DFT results

An ordered monolayer of the thiol C11H24OS (R-SH → RS* + ½ H2, R = 11-hydroxyundecyl) on bare Pt(111) (5 molecules per nm², 1 per cell) was studied in optB88-vdW on rev-vdW-DF2 geometries (remark: not checked against measurements; noisy by about 0.05 eV), where its work function of the uncoated surface equals 5.99 eV.
Within r²SCAN+rVV10 on rev-vdW-DF2 geometries, an ordered monolayer of the thiol C6H6S (R-SH → RS* + ½ H2, R = phenyl) on clean copper (110) surface (1-molecule cell, 3.72 molecules/nm²) (remark: not checked against measurements) is found to have a work function of the uncoated surface of 4.55 eV.
An ordered monolayer of the alcohol C12H26O (R-OH → RO* + ½ H2, R = dodecyl) on pristine (110) face of RuAl (2-molecule cell, 5.32 molecules/nm²) was studied in optB88-vdW on rev-vdW-DF2 geometries (remark: not checked against measurements; r2SCAN+rVV10's magnetism here may be an artefact; noisy by about 0.05 eV), where its work function of the uncoated surface equals 4.91 eV.
Within optB88-vdW on rev-vdW-DF2 geometries, an ordered monolayer of the phosphonic acid C11H26NO3P (R-PO(OH)2 → RPO3H* + ½ H2, R = 11-aminoundecyl) on clean cobalt (0001) surface (1-molecule cell, 3.17 molecules/nm²) (remark: not checked against measurements; noisy by about 0.05 eV) is found to have a work function of the uncoated surface of 5.24 eV.
An ordered monolayer of the thiol C6H6S (R-SH → RS* + ½ H2, R = phenyl) on unpassivated θ-TaN(0001), Ta-terminated (2-molecule cell, 4.48 molecules/nm²) was studied in optB88-vdW on rev-vdW-DF2 geometries (remark: not checked against measurements; noisy by about 0.05 eV), where its work function of the uncoated surface equals 5.26 eV.
Within r²SCAN+rVV10 on rev-vdW-DF2 geometries, an ordered monolayer of the thiol C4H10S (R-SH → RS* + ½ H2, R = butyl) on bare β-Mo2N(001) (5.54 molecules per nm², 1 per cell) (remark: not checked against measurements; r2SCAN+rVV10's magnetism here may be an artefact) is found to have a work function of the uncoated surface of 3.81 eV.
An ordered monolayer of the amine C4H11N (R-NH2 → RNH2*, R = butyl) on pristine (100) face of TiN (2-molecule cell, 3.2 molecules/nm²) was studied in optB88-vdW on rev-vdW-DF2 geometries (remark: not checked against measurements; noisy by about 0.05 eV), where its work function of the uncoated surface equals 3.19 eV.
Within r²SCAN+rVV10 on rev-vdW-DF2 geometries, an ordered monolayer of the carboxylic acid C7H6O2 (R-COOH → RCOO* + ½ H2, R = phenyl) on clean iridium (111) surface (2-molecule cell, 3.93 molecules/nm²) (remark: not checked against measurements) is found to have a work function of the uncoated surface of 5.64 eV.
An ordered monolayer of the carboxylic acid C13H23F3O2 (R-COOH → RCOO* + ½ H2, R = 12,12,12-trifluorododecyl) on bare Rh(111) (4.02 molecules per nm², 1 per cell) was studied in optB88-vdW on rev-vdW-DF2 geometries (remark: not checked against measurements; noisy by about 0.05 eV), where its work function of the uncoated surface equals 5.46 eV.
Within optB88-vdW on rev-vdW-DF2 geometries, an ordered monolayer of the sulfonic acid C12H26O3S (R-SO3H → RSO3* + ½ H2, R = dodecyl) on bare Ni(111) (4.81 molecules per nm², 1 per cell) (remark: not checked against measurements; noisy by about 0.05 eV) is found to have a work function of the uncoated surface of 5.39 eV.
An ordered monolayer of the carboxylic acid C12H24O2 (R-COOH → RCOO* + ½ H2, R = undecyl) on pristine (110) face of NiAl (1-molecule cell, 4.33 molecules/nm²) was studied in optB88-vdW on rev-vdW-DF2 geometries (remark: not checked against measurements; noisy by about 0.05 eV), where its work function of the uncoated surface equals 4.92 eV.
An ordered monolayer of the thiol C6H5F9S (R-SH → RS* + ½ H2, R = 1H,1H,2H,2H-perfluorohexyl) on clean aluminum (111) surface (1-molecule cell, 2.42 molecules/nm²) was studied in rev-vdW-DF2 (remark: not checked against measurements), where its work function of the uncoated surface equals 4.24 eV.